Computed values

## bare bixbyite Y2O3(111), ligand transfer O* + SO2Cl2 → O-SO2Cl* + Cl*, which hands Cl to a top Y atom (originally bonded to 5 O), 1.94 nm² cell
HSE06-D3(BJ)//r²SCAN+rVV10 results
remark: not checked against measurements; a barrierless path may exist; a higher saddle may lie on the way; the saddle covers only a later part of the step; the saddle covers only part of the step
reverse barrier: 1.70 eV

## Si₀.₅Ge₀.₅(100)-(2×1) with one Cl per dimer atom, etch step (*Ge)2SiCl2 + Cl(g) → (*Ge)SiCl3 + *Ge• (Cl• breaking the Si-Ge back bond, from the Si side; once the site has reacted with 1 Cl2), four-coordinate silicon site, initial bond distances 2.03 and 2.09 Å to chlorine, 2.37 and 2.43 Å to germanium, 1.22 nm² cell
RPBE//r²SCAN+rVV10 results
remark: r2SCAN+rVV10 missed its lab check on barriers; a higher saddle may lie on the way; includes the strain of a crowded layer; one random arrangement of the alloy; semilocal DFT tends to lower or remove radicals' barriers; the path was followed in a higher electronic state; the saddle covers only a later part of the step; the saddle covers only part of the step; the saddle may be that of another motion
reverse barrier: 1.97 eV

## Si(100) 2×1 with both atoms of every dimer bearing one Cl, etch step (*Si)SiCl3 + Br(g) → *Si• + SiBrCl3(g) (Br• breaking the last Si-Si back bond; once the site has reacted with 2 Cl2), periodic surface cell, 1.18 nm² in area
rev-vdW-DF2//r²SCAN+rVV10 results
remark: r2SCAN+rVV10 missed its lab check on barriers; a lower path may exist; includes the strain of a crowded layer; its electronic state is in doubt; semilocal DFT tends to lower or remove radicals' barriers
reverse barrier (from the adsorbed products): 4.04 eV

## amorphous HfO₂ surface bearing 6.7 OH groups per nm², reaction O-H* + Ta(NtBu)(NEt2)3 → O-Ta(NtBu)(NEt2)2* + HNEt2 (first ligand exchange), slab model with a 1.19 nm² lateral cell
r²SCAN+rVV10 results
remark: this method missed its lab check on barriers; a barrierless path may exist; crowded by its periodic images; one patch of a glass that a learned potential made; other bonds change too
reverse barrier (from the adsorbed products): 0.81 eV

## monoclinic ZrO₂(1̄11) with a bridging hydroxyl coverage of 4.5 OH/nm², reaction O-H* + ZrCp(NMe2)3 → O-Zr(NMe2)3* + CpH (first ligand exchange), slab model with a 1.33 nm² lateral cell
RPBE//r²SCAN+rVV10 results
remark: r2SCAN+rVV10 missed its lab check on barriers; a higher saddle may lie on the way; the saddle covers only a later part of the step; the saddle covers only part of the step
reverse barrier (from the adsorbed products): 1.00 eV

## an As dangling bond (backed by one As, one Ga and one In) near the interface of Al2O3 on As-terminated In0.5Ga0.5As(001), 1.4 Å into the In0.5Ga0.5As from interface 2, the lower As-terminated (001) face of In0.5Ga0.5As against Al2O3, total charge 0, reaction: among the atoms of As-Cl + H2O, a step that breaks As-Cl, Al-O, Al-O and O-H and forms As-O, O-H, O-Al, Al-Cl and Al-O
RPBE results
remark: one path at one site in one model; a more direct path may be much lower; an end point may not be fully relaxed; the climb out of an intermediate well exceeds this barrier; more than one step, with one saddle converged; not checked against measurements
reverse barrier: 0.45 eV

## unpassivated GaP(110) surface, etch step *GaF2 + F2(g) → *GaF2-F + F (on 1 P), where F is shared with Ga (F2 splitting its F-F bond; once the site has reacted with 2 F2), simulation box with 1.25 nm² in-plane area
RPBE//r²SCAN+rVV10 results
remark: not checked against measurements; a barrierless path may exist; a higher saddle may lie on the way; a lower path may exist; a surface atom is also pulled from its site; the molecule first splits at other atoms; the saddle covers only a later part of the step; the saddle covers only part of the step
reverse barrier: 0.15 eV

## nitrogen vacancy near the Al₂O₃/Al₀.₂₅Ga₀.₇₅N(0001) interface, 6.1 Å into the Al0.25Ga0.75N from interface 2, the N face, (000-1), of Al0.25Ga0.75N against Al2O3, total charge +1, reaction: the N vacancy + H2 → 2 H on its cations
HISS results
remark: one path at one site in one model; the H2 is bound to the site; more than one step, with one saddle converged; not checked against measurements
reverse barrier: 2.06 eV

## ScF₃(100), fivefold site, ligand transfer F* + AlCl(CH3)2 → CH3* + AlFCl(CH3), which hands CH3 to a top Sc atom (originally bonded to 5 F; already with 2 CH3 in place of as many F), periodic surface cell, 1.62 nm² in area
r²SCAN+rVV10 results
remark: this method missed its lab check on barriers; a lower path may exist; other bonds change too
reverse barrier (from the adsorbed products): 0.06 eV

## clean monoclinic WO₃(001) surface, etch step HF(g) → F (on 1 W) + H (on 1 O) (HF splitting its H-F bond, starting over W and O), periodic surface cell, 1.08 nm² in area
ωB97M-V//r²SCAN+rVV10 results
remark: not checked against measurements; the product is barely a minimum
reverse barrier: 0.04 eV

## β-Si₃N₄(0001) at a coverage of 6.0 F nm⁻² plus 6.0 NH nm⁻², etch step (*N)2SiF2 + Cl(g) → (*N)SiClF2 + *N• (Cl• breaking the Si-N back bond, from the Si side; once the site has reacted with 1 HF; the site also has a dative bond to *NH2), periodic surface cell, 1.50 nm² in area
HSE06-D3(BJ)//r²SCAN+rVV10 with a CCSD(T) cluster correction results
remark: this method missed its lab check on barriers; any barrier to the etchant's arrival is left out; other bonds change too; semilocal DFT tends to lower or remove radicals' barriers; the saddle covers only a later part of the step; the saddle covers only part of the step; the saddle may be that of another motion
reverse barrier: 0.64 eV

## SiO₂/Si(001) (model 3), Si dangling bond (backed by three Si, a centre of the Pb family) near the interface, 0.9 Å into the Si from interface 1, total charge 0, reaction: Si-H + HF → Si-F + H2
RPBE results
remark: one path at one site in one model; the products have a lower arrangement; not checked against measurements
reverse barrier: 1.75 eV
reaction energy (final less initial state): -0.34 eV

## Si₂Ge≡Si• defect at the SiO₂/Si₀.₇₅Ge₀.₂₅(110) interface, Si₀.₇₅Ge₀.₂₅ pseudomorphic to Si, 0.8 Å into the Si0.75Ge0.25 from interface 2, total charge +1, reaction: Si-H + H on an anion → bare Si + H2
HISS results
remark: one path at one site in one model; the H2 is bound to the site; the same calculation in HSE06 missed its lab check
reverse barrier: 0.27 eV

## (101)-oriented α-cristobalite SiO₂ with 4.9 single surface silanol groups per square nanometer, etch step (*O)TiF3 + H2O(g) → *OH + TiF3(OH)(g) (H2O breaking the last Ti-O back bond; once the site has reacted with 2 HF; Ti in place of the reacting Si atom; the site also has a dative bond to *OH), simulation box with 1.63 nm² in-plane area
HSE06-D3(BJ)//r²SCAN+rVV10 with a ωB97M-V cluster correction results
remark: r2SCAN+rVV10 missed its lab check on barriers; a higher saddle may lie on the way; the saddle covers only a later part of the step; the saddle covers only part of the step
reverse barrier (from an intermediate): 0.94 eV

## near-interface Si dangling bond (back bonds: 2 Si, 1 O) in HfSiO₄ on Si(001), 0.7 Å into the Si from interface 1, the upper (001) face of Si against HfSiO4, total charge +1, reaction: Si-H → bare Si + H in a nearby bond
HISS results
remark: one path at one site in one model; the same calculation in HSE06 missed its lab check
reverse barrier: 0.90 eV

## otherwise hydrogen-terminated Ge(001) 2x1 surface, reaction PH2* + H* → PH* + H2(g) (elimination from an adsorbed fragment; the group's H leaves with the other site's H) at neighbouring atoms of two dimers in one row (Ge-PH2 and Ge-H), slab model with a 2.56 nm² lateral cell
rev-vdW-DF2//r²SCAN+rVV10 results
remark: not checked against measurements; a spin crossing wasn't calculated; its electronic state is in doubt; the path's product lies well above the lowest
reverse barrier (from the adsorbed products): 0.02 eV